[HSE06] rhombohedral In2BiTe (R-3m, rhombohedral): V/N = 30 Å3/atom